Simulation summary

crystal & system & theory & remark & result \\
\hline
amorphous oxide with a metal composition of In:Ga:Zn = 3:2:1 & Zn atom (bonded to 4 O; 3.49 Å from the defect) at an O vacancy holding one H (charge -1; as H on metal; the missing O was bonded to 1 In, 1 Ga and 2 Zn; nearest metals Ga at 1.8 Å, Zn at 1.8 Å, In at 2.4 Å, Zn at 2.4 Å and Ga at 2.6 Å) & LAK on r2SCAN geometries & such values missed their lab check; a learned potential made the glass; it may ionize in a larger cell; metals trap two of the electrons, and in HSE06 such forms are almost never as stable as charge +1; the sign means little, as η is near 1 & ⁶⁷Zn quadrupole coupling C_Q (eQV_zz/h) -25.8 MHz \\
amorphous In-Zn-O with In:Zn = 5:1 & Zn atom (bonded to 5 O; 3.79 Å from the defect) at an O vacancy (charge +2; the missing O was bonded to 4 In; nearest metals In at 2.3 Å, In at 2.7 Å, In at 2.7 Å, In at 2.9 Å and In at 3.5 Å) & r2SCAN meta-GGA & such values missed their lab check; a learned potential made the glass; includes a lasting rearrangement of the glass & ⁶⁷Zn quadrupole coupling C_Q (eQV_zz/h) -16.5 MHz; EFG asymmetry parameter η 0.71 \\
amorphous oxide with a metal composition of In:Ga:Zn = 5:1:3 & Zn atom (bonded to 4 O; 3.78 Å from the defect) at an O vacancy holding one H (charge -1; as H on metal; the missing O was bonded to 2 In and 2 Zn; nearest metals Zn at 1.7 Å, Zn at 2.0 Å, In at 2.3 Å, In at 2.4 Å and Ga at 3.5 Å) & LAK on r2SCAN geometries & such values missed their lab check; a learned potential made the glass; it may ionize in a larger cell; metals trap two of the electrons, and in HSE06 such forms are almost never as stable as charge +1 & ⁶⁷Zn quadrupole coupling C_Q (eQV_zz/h) -34.7 MHz \\
amorphous In-Zn-O with In:Zn = 1:2 & Zn atom (bonded to 4 O; 2.84 Å from the defect) at an O vacancy holding two H (charge +2; as one H on metal and a hydroxyl; the missing O was bonded to 2 In and 2 Zn; nearest metals Zn at 1.9 Å, In at 2.4 Å, Zn at 2.7 Å, In at 2.7 Å and Zn at 3.1 Å) & HSE06 on r2SCAN geometries & such values missed their lab check; a learned potential made the glass & ⁶⁷Zn quadrupole coupling C_Q (eQV_zz/h) 19.7 MHz \\
amorphous In-Zn-O with In:Zn = 1:5 & Zn atom (bonded to 4 O; 3.61 Å from the defect) at an O vacancy holding one H (charge +1; as H on metal; the missing O was bonded to 1 In and 3 Zn; nearest metals Zn at 2.0 Å, Zn at 2.2 Å, In at 2.6 Å, Zn at 2.7 Å and Zn at 3.2 Å) & LAK on r2SCAN geometries & such values missed their lab check; a learned potential made the glass & ⁶⁷Zn quadrupole coupling C_Q (eQV_zz/h) -12.4 MHz \\
amorphous Ga-Zn-O with Ga:Zn = 1:1 & Zn atom (with a share of the trapped electrons; neighbours O at 2.00, 2.08 and 2.24 Å; nearest metal Zn at 2.42 Å; 2.84 Å from the defect) at an O vacancy holding one H (charge -1; as H on metal; the missing O was bonded to 1 Ga and 2 Zn; nearest metals Ga at 1.7 Å, Zn at 2.0 Å, Zn at 2.3 Å, Zn at 2.8 Å and Ga at 3.6 Å) & r2SCAN meta-GGA & such values missed their lab check; a learned potential made the glass; it may ionize in a larger cell; metals trap two of the electrons & ⁶⁷Zn quadrupole coupling C_Q (eQV_zz/h) -14.1 MHz; EFG asymmetry parameter η 0.32 \\
amorphous oxide with a metal composition of In:Ga:Zn = 1:3:6 & Zn atom (bonded to 4 O; 3.97 Å from the defect) at interstitial H (charge -1; as a hydroxyl; nearest metals Ga at 2.5 Å, Zn at 2.7 Å, Ga at 2.8 Å, Zn at 2.9 Å and In at 2.9 Å) & r2SCAN meta-GGA & such values missed their lab check; a learned potential made the glass; metals trap two of the electrons, and in HSE06 such forms are almost never as stable as charge +1; includes a lasting rearrangement of the glass; the sign means little, as η is near 1 & ⁶⁷Zn quadrupole coupling C_Q (eQV_zz/h) -9.9 MHz; EFG asymmetry parameter η 0.93 \\
amorphous Ga-Zn-O with Ga:Zn = 1:5 & Zn atom (bonded to 4 O; 3.23 Å from the defect) at interstitial H (charge -1; as H on metal; nearest metals Zn at 1.6 Å, Ga at 2.6 Å, Zn at 2.7 Å, Zn at 3.0 Å and Ga at 3.0 Å) & HSE06 on r2SCAN geometries & such values missed their lab check; a learned potential made the glass; usually not the lowest form at this charge; includes a lasting rearrangement of the glass & ⁶⁷Zn quadrupole coupling C_Q (eQV_zz/h) 23.3 MHz \\
amorphous Ga-Zn-O with Ga:Zn = 1:2 & Zn atom (bonded to 4 O; 3.00 Å from the defect) at an O vacancy holding two H (charge 0; as two H on metals; the missing O was bonded to 2 Ga and 1 Zn; nearest metals Zn at 1.7 Å, Ga at 2.3 Å, Ga at 2.3 Å, Zn at 3.4 Å and Ga at 3.4 Å) & HSE06 on r2SCAN geometries & such values missed their lab check; a learned potential made the glass & ⁶⁷Zn quadrupole coupling C_Q (eQV_zz/h) 17.0 MHz \\
amorphous oxide with a metal composition of In:Ga:Zn = 1:4:1 & Zn atom (bonded to 5 O; 3.80 Å from the defect) at interstitial H (charge +1; as a hydroxyl; nearest metals Zn at 2.5 Å, Ga at 2.5 Å, Ga at 2.6 Å, Zn at 2.6 Å and Ga at 2.7 Å) & LAK on r2SCAN geometries & such values missed their lab check; a learned potential made the glass; the sign means little, as η is near 1 & ⁶⁷Zn quadrupole coupling C_Q (eQV_zz/h) 10.8 MHz \\
amorphous oxide with a metal composition of In:Ga:Zn = 5:1:6 & Zn atom (bonded to 4 O; 3.08 Å from the defect) at interstitial H (charge -1; as a hydroxyl; nearest metals Ga at 2.4 Å, In at 2.5 Å, Ga at 2.5 Å, Zn at 2.6 Å and Zn at 2.6 Å) & r2SCAN meta-GGA & such values missed their lab check; a learned potential made the glass; it may ionize in a larger cell; metals trap two of the electrons, and in HSE06 such forms are almost never as stable as charge +1; includes a lasting rearrangement of the glass; the sign means little, as η is near 1 & ⁶⁷Zn quadrupole coupling C_Q (eQV_zz/h) 19.7 MHz; EFG asymmetry parameter η 0.95 \\
amorphous Ga-Zn-O with Ga:Zn = 2:1 & Zn atom (bonded to 4 O at 1.90 to 2.00 Å), no defects, quench #4 & LAK on r2SCAN geometries & such values missed their lab check; a learned potential made the glass & ⁶⁷Zn quadrupole coupling C_Q (eQV_zz/h) 16.8 MHz \\
amorphous In-Ga-Zn oxide (In:Ga:Zn = 2:1:3) & Zn atom (bonded to 4 O at 1.95 to 2.02 Å), defect-free, quenched sample 5 & r2SCAN with semicore states & such values missed their lab check; a learned potential made the glass & ⁶⁷Zn quadrupole coupling C_Q (eQV_zz/h) 20.5 MHz \\
amorphous oxide with a metal composition of In:Ga:Zn = 2:3:1 & Zn atom (bonded to 3 O at 1.85 to 1.96 Å), no defects, quench #3 & r2SCAN with semicore states & such values missed their lab check; a learned potential made the glass & ⁶⁷Zn quadrupole coupling C_Q (eQV_zz/h) 50.1 MHz \\
amorphous oxide with a metal composition of In:Ga:Zn = 1:1:2 & Zn atom (bonded to 4 O at 1.94 to 2.14 Å) (the lower in coupling of 2 such), no defects, quench #7 & LAK on r2SCAN geometries & such values missed their lab check; a learned potential made the glass & ⁶⁷Zn quadrupole coupling C_Q (eQV_zz/h) -22.6 MHz \\
amorphous In-Zn-O with In:Zn = 1:1 & Zn atom (with a share of the trapped electrons; neighbours O at 1.93, 2.04 and 2.14 Å; nearest metal In at 2.77 Å; 3.76 Å from the defect) at interstitial H (charge -1; as a hydroxyl; nearest metals Zn at 2.5 Å, Zn at 2.7 Å, In at 2.8 Å, In at 2.8 Å and In at 3.0 Å) & LAK on r2SCAN geometries & such values missed their lab check; a learned potential made the glass; it may ionize in a larger cell; metals trap two of the electrons, and in HSE06 such forms are almost never as stable as charge +1 & ⁶⁷Zn quadrupole coupling C_Q (eQV_zz/h) 23.2 MHz; EFG asymmetry parameter η 0.72 \\
melt-quenched amorphous InGaZnO4 (quench rate 3 K/ps) & Zn atom (bonded to 4 O; to 5 O without the defect; 2.33 Å from the defect) at an O vacancy (charge 0; the missing O was bonded to 2 In and 2 Zn; nearest metals In at 1.9 Å, In at 1.9 Å, Zn at 2.2 Å, Zn at 2.3 Å and Ga at 3.4 Å) & LAK on r2SCAN geometries & such values missed their lab check; a learned potential made the glass & ⁶⁷Zn quadrupole coupling C_Q (eQV_zz/h) 31.7 MHz \\
amorphous oxide with a metal composition of In:Ga:Zn = 2:1:2 & Zn atom (bonded to 4 O; 3.48 Å from the defect) at an O vacancy (charge +2; the missing O was bonded to 2 In and 1 Zn; nearest metals In at 1.7 Å, In at 2.4 Å, Zn at 2.8 Å, Ga at 3.1 Å and Zn at 3.5 Å) & r2SCAN meta-GGA & such values missed their lab check; a learned potential made the glass & ⁶⁷Zn quadrupole coupling C_Q (eQV_zz/h) -14.0 MHz; EFG asymmetry parameter η 0.77 \\
amorphous In-Zn oxide (In:Zn = 1:3) & Zn atom (bonded to 4 O; 3.96 Å from the defect) at interstitial H (charge -1; as a hydroxyl; nearest metals In at 2.5 Å, Zn at 2.5 Å, Zn at 2.6 Å, Zn at 2.6 Å and Zn at 2.7 Å) & LAK on r2SCAN geometries & such values missed their lab check; a learned potential made the glass; it may ionize in a larger cell; metals trap two of the electrons, and in HSE06 such forms are almost never as stable as charge +1; includes a lasting rearrangement of the glass & ⁶⁷Zn quadrupole coupling C_Q (eQV_zz/h) 31.6 MHz \\
amorphous oxide with a metal composition of In:Ga:Zn = 1:2:1 & Zn atom (bonded to 4 O; 3.59 Å from the defect) at an O vacancy (charge +2; the missing O was bonded to 2 Ga and 1 Zn; nearest metals Ga at 2.5 Å, Zn at 2.7 Å, Ga at 2.7 Å, Ga at 2.9 Å and Ga at 3.1 Å) & HSE06 on r2SCAN geometries & such values missed their lab check; a learned potential made the glass & ⁶⁷Zn quadrupole coupling C_Q (eQV_zz/h) -37.5 MHz \\
amorphous oxide with a metal composition of In:Ga:Zn = 1:1:4 & Zn atom (bonded to 4 O; 3.74 Å from the defect) at an O vacancy with one H 4.2 Å away (charge -1; as H on metal; the missing O was bonded to 4 Zn; the metals nearest to the vacant site are Zn at 1.5 Å, Zn at 1.7 Å, In at 2.1 Å, Zn at 2.7 Å and Zn at 3.3 Å) & HSE06 on r2SCAN geometries & such values missed their lab check; a learned potential made the glass; it may ionize in a larger cell; metals trap two of the electrons, and in HSE06 such forms are almost never as stable as charge +1 & ⁶⁷Zn quadrupole coupling C_Q (eQV_zz/h) -15.2 MHz \\
amorphous oxide with a metal composition of In:Ga:Zn = 2:1:1 & Zn atom (bonded to 5 O; 2.20 Å from the defect) at an O vacancy (charge 0; the missing O was bonded to 2 In, 1 Ga and 1 Zn; nearest metals Ga at 2.2 Å, Zn at 2.2 Å, In at 2.3 Å, In at 2.6 Å and In at 3.0 Å) & r2SCAN meta-GGA & such values missed their lab check; a learned potential made the glass; includes a lasting rearrangement of the glass & ⁶⁷Zn quadrupole coupling C_Q (eQV_zz/h) 25.9 MHz; EFG asymmetry parameter η 0.22 \\